DFT results

r2SCAN+rVV10 predicts that the reaction C5H9O2* + H2O → tBuCOOH + OH* at a full inhibitor layer of pivalic acid (bound by tBuCOOH + OH* → C5H9O2* + H2O; 2.8 per nm²) on a-SiO2 with a surface OH coverage of 4.1 per nm² (1.45 nm² cell) (remark: one patch of a glass that a learned potential made; the slab has a lower form) has a Bader charge of the reacting Si atom at the transition state of 3.34 e and a Bader charge of the reacting H atom at the transition state of 0.66 e.